{"compound": "beryllium tungstate", "space_group": "I41/amd", "method": "DFT-HSE06", "theoretical least direct gap [eV]": 3.79, "theoretical band gap with spin-orbit coupling [eV]": 3.59}
{"compound": "ordered Sn0.5Ge0.5O2", "space_group": "I41/a", "method": "DFT-r2SCAN", "volume [Å³/atom]": 10.3}
{"compound": "lithium phosphide", "space_group": "P63/mmc", "method": "r²SCAN+rVV10", "theoretical band gap [eV]": 2.15}
{"compound": "Sr3Sn2O5S2", "space_group": "I4/mmm", "method": "G0W0 from r²SCAN", "electrons' onset of fast impact ionisation by G0W0 [eV]": 10.5, "theoretical band gap by G0W0, as the ionisation rates use it [eV]": 2.97, "holes' onset of fast impact ionisation by G0W0 [eV]": 6.8, "lifetime of electrons 15 eV above the conduction bottom by G0W0 [fs]": 1.44}
{"compound": "barium gallium telluride (BaGa2Te4)", "space_group": "P4/nbm", "method": "r²SCAN+rVV10", "shear modulus [GPa]": 15, "Young's modulus [GPa]": 38}
{"compound": "AsP", "space_group": "P3m1", "system": "bands: hse06, direction: fastest, kelvin: 300, field: 100, length: 50, screening: 0.019", "method": "ensemble Monte Carlo (on r²SCAN's valleys corrected by HSE06, with an input set by hand)", "remark": "with an input chosen by hand, with couplings borrowed from higher states", "electron mobility along the field by Monte Carlo [cm²/(V s)]": 510}
{"compound": "radium lead fluoride (RaPbF6)", "space_group": "P21/c", "method": "Boltzmann equation in the hybrid HSE06", "share of the lattice thermal conductivity that is tunnelling between modes at 300 K by the Boltzmann equation in HSE06 [%]": 44.94, "ratio of the best direction's lattice thermal conductivity to the worst's at 300 K by the Boltzmann equation in HSE06": 1.52, "lattice thermal conductivity in its worst direction at 300 K by the Boltzmann equation in HSE06 [W/(m K)]": 0.55, "mean width of the phonons, as a share of their frequency, at 300 K by the Boltzmann equation in HSE06 [%]": 7.05, "mean lattice thermal conductivity in HSE06 at 300 K [W/(m K)]": 0.69}
{"compound": "ordered Rb0.75K0.25BaTiNbO6", "space_group": "Cm", "method": "DFT-r2SCAN", "hydrostatic piezoelectric coefficient [pC/N]": 27.8, "largest piezoelectric shear coefficient [pC/N]": 495.6, "largest coupling of a shear thickness vibration [%]": 87.4}
{"compound": "intermetallic YMg5Rh", "space_group": "Cmcm", "method": "DFT-PBEsol", "net magnetic moment [μB/atom]": 0.00}
{"compound": "hafnium carbodiimide", "space_group": "Fddd", "method": "r²SCAN+rVV10", "bulk modulus [GPa]": 169}
{"compound": "lithium bismuth telluride (LiBi3Te2)", "space_group": "R-3m", "method": "r²SCAN+rVV10", "shear modulus [GPa]": 19, "Young's modulus [GPa]": 47}
{"compound": "barium scandium telluride (Ba3ScTe5)", "space_group": "P63/mcm", "method": "DFT-r2SCAN", "width of the hyperbolic range of photon energy [eV]": 1.21, "chroma C*": 5, "lightness L*": 59, "redness a*": -3, "yellowness b*": -4, "least plasma energy over polarisations [eV]": 0.18}
{"compound": "cadmium indium telluride (CdInTe2)", "space_group": "R-3m", "method": "DFT-r2SCAN", "net magnetic moment [μB/atom]": 0.00}
{"compound": "molybdenum ditelluride", "space_group": "P21/m", "method": "vdW-DF-cx", "density [g/cm³]": 7.82, "energy above competing phases [meV/atom]": 15, "states at Fermi level [per eV per atom]": 0.33, "measured": "density = 7.67 g/cm³ (β, monoclinic)"}
{"compound": "W2PN(0001) surface", "space_group": "P-6m2", "method": "DFT-r2SCAN", "surface energy [J/m2]": 1.67}
{"compound": "HoNbO3", "space_group": "Ima2", "method": "DFT-r2SCAN", "energy above competing phases [meV/atom]": -38}
{"compound": "LaBi3Ge3Se3S9", "space_group": "Cc", "method": "DFT-HSE06", "theoretical least direct gap [eV]": 2.41}
{"compound": "SOF2", "space_group": "Cm", "method": "DFT-HSE06", "theoretical least direct gap [eV]": 7.30}
{"compound": "Ti2PoO6(001) surface", "space_group": "C2", "method": "DFT-r2SCAN", "remark": "perhaps lowered by a distortion", "surface energy [J/m2]": 0.75}
{"compound": "strontium silver aluminum antimonide (SrAgAlSb2)", "space_group": "P3m1", "method": "DFT-HSE06", "theoretical band gap [eV]": 0.00}
{"compound": "fluorite-type PtGa2(111) surface", "method": "DFT-r2SCAN", "work function [eV]": 4.33}
{"compound": "Li3ScTi4Co2Ni3Ge5", "space_group": "P1", "method": "Boltzmann transport with scattering in proportion to the density of states (r²SCAN's bands fitted to HSE06's, with spin-orbit coupling)", "Seebeck coefficient with 10²¹ electrons per cm³ at 600 K, with scattering in proportion to the density of states [μV/K]": -65, "Seebeck coefficient with 10²¹ holes per cm³ at 600 K, with scattering in proportion to the density of states [μV/K]": 139}
{"compound": "SiC3", "space_group": "P42/nmc", "method": "DFT-r2SCAN", "net magnetic moment [μB/atom]": 0.00}
{"compound": "cubic boron nitride", "method": "G0W0 from r²SCAN, before the exciton", "theoretical band gap by G0W0, before the exciton [eV]": 6.60}
{"compound": "lanthanum gold germanide (La2AuGe3)", "space_group": "Imm2", "method": "DFT-r2SCAN", "volume [Å³/atom]": 23.9}
{"compound": "Cd2Sn3O8", "space_group": "P63mc", "system": "temperature: 300", "method": "Boltzmann equation in PET-MAD, on a structure that the potential relaxed and DFT didn't", "share of the lattice thermal conductivity that is tunnelling between modes at 300 K by the Boltzmann equation in a learned potential [%]": 5.38, "share of the heat-carrying phonons' scattering that is by four-phonon collisions at 300 K by the Boltzmann equation in a learned potential [%]": 4.4, "free path beyond which half of the heat is carried at 300 K by the Boltzmann equation in a learned potential [nm]": 64.0, "lattice thermal conductivity along a at 300 K by the Boltzmann equation in a learned potential [W/(m K)]": 7.11, "lattice thermal conductivity along b at 300 K by the Boltzmann equation in a learned potential [W/(m K)]": 7.11, "lattice thermal conductivity along c at 300 K by the Boltzmann equation in a learned potential [W/(m K)]": 3.83}
{"compound": "CaYSbS", "space_group": "R3m", "method": "Meep, on r²SCAN", "wire-grid extinction ratio at 193 nm [dB]": 25.4, "wire-grid transmittance at 193 nm [%]": 28}
{"compound": "phosphorus oxynitride", "space_group": "Ima2", "method": "G0W0 from r²SCAN", "theoretical least direct gap by G0W0 with spin-orbit coupling [eV]": 8.67, "theoretical excess of the least direct gap over the band gap by G0W0 with spin-orbit coupling [eV]": 0.43}
{"compound": "AgZnAuSiTe4", "space_group": "I-4", "method": "HSE06+D3", "volume [Å³/atom]": 28.1}
{"compound": "barium strontium bismuth fluoride (Ba6SrBi3F8)", "space_group": "P4mm", "method": "r²SCAN+rVV10", "contrast of the reflectance between polarisations at 633 nm [points]": 55, "mean ε2 of the transitions between bands from 800 to 2500 nm": 0.0, "mean absorption of a small sphere in water from 700 to 1350 nm [μm² per μm³]": 37.3, "mean absorption of a small sphere in water from 400 to 700 nm [μm² per μm³]": 3.8}
{"compound": "intermetallic MnPd7", "space_group": "P-6m2", "method": "DFT-r2SCAN", "density [g/cm³]": 11.06, "energy above competing phases [meV/atom]": 32, "states at Fermi level [per eV per atom]": 1.05}
{"compound": "Cu2CdGeTe2S2", "space_group": "C2", "method": "DFT-HSE06", "theoretical band gap [eV]": 1.05}